1. Al2O3(1-102) (α phase, clean surface), surface Al atom (bonded to 5 O, and to F of the adsorbate; level with the adsorbate-free surface's top heavy atom) beside reacted HF (split into F (on Al) and H (on O)), θ = 0.82 nm⁻²: r²SCAN+rVV10 (remark: other products may be lower) smallest bonded Al–O distance 1.79 Å, longest Al–O bond length 2.23 Å, distance from surface Al to the bonded F atom of the adsorbate 1.72 Å